Computed values

According to r2SCAN, half-Heusler BeLiN has an energy of formation of -0.83 eV per atom.
At the r2SCAN level, Zn2InO4 (space group Fd-3m) shows an energy of formation of -1.41 eV per atom.